amorphous ternary oxide containing gallium and zinc in a mole ratio of 1 to 5, Zn atom (neighbours O at 1.94, 1.95, 2.09 and 2.26 Å; nearest metal Zn at 2.78 Å; 2.32 Å from the defect) at an O vacancy (charge +1; the missing O was bonded to 4 Zn; nearest metals Zn at 1.8 Å, Zn at 2.3 Å, Zn at 2.5 Å, Zn at 2.7 Å and Zn at 3.1 Å); r2SCAN meta-GGA (remark: not checked against measurements; a learned potential made the glass; it may ionize in a larger cell; the isotropic part lacks core polarization; this form is never the stable one in HSE06); contact hyperfine coupling to the Zn-67 nucleus: 12.3 MHz; principal value of A(⁶⁷Zn) with the smallest magnitude: 10.3 MHz; ⁶⁷Zn HFC tensor principal value of intermediate magnitude: 11.4 MHz; ⁶⁷Zn HFC tensor principal value of greatest magnitude: 15.2 MHz
amorphous InGaZnO4, Zn atom (neighbours O at 1.97, 1.99 and 2.00 Å; H at 1.63 Å; nearest metal Zn at 2.71 Å; 1.63 Å from the defect) at an O vacancy holding two H (charge +1; as two H on metals; the missing O was bonded to 1 Ga and 3 Zn; nearest metals Zn at 1.8 Å, Zn at 1.9 Å, Zn at 2.6 Å, Ga at 3.1 Å and In at 3.4 Å); r2SCAN meta-GGA (remark: a learned potential made the glass; the structure isn't a minimum in HSE06; the isotropic part lacks core polarization; this form is never the stable one in HSE06); contact hyperfine coupling to the Zn-67 nucleus: 33.8 MHz; principal value of A(⁶⁷Zn) with the smallest magnitude: 30.5 MHz; ⁶⁷Zn HFC tensor principal value of intermediate magnitude: 31.4 MHz; ⁶⁷Zn HFC tensor principal value of greatest magnitude: 39.4 MHz
amorphous ternary oxide containing gallium and zinc in a mole ratio of 1 to 1, Zn atom (neighbours O at 1.99, 2.03, 2.05, 2.12 and 2.21 Å; nearest metal Ga at 2.97 Å; 4.72 Å from the defect) at an O vacancy (charge +1; the missing O was bonded to 2 Ga and 1 Zn; nearest metals Ga at 1.7 Å, Ga at 2.9 Å, Zn at 3.0 Å, Ga at 3.0 Å and Ga at 3.7 Å); r2SCAN meta-GGA (remark: not checked against measurements; a learned potential made the glass; the isotropic part lacks core polarization; this form is never the stable one in HSE06); contact hyperfine coupling to the Zn-67 nucleus: 15.7 MHz; principal value of A(⁶⁷Zn) with the smallest magnitude: 15.2 MHz; ⁶⁷Zn HFC tensor principal value of intermediate magnitude: 15.5 MHz; ⁶⁷Zn HFC tensor principal value of greatest magnitude: 16.4 MHz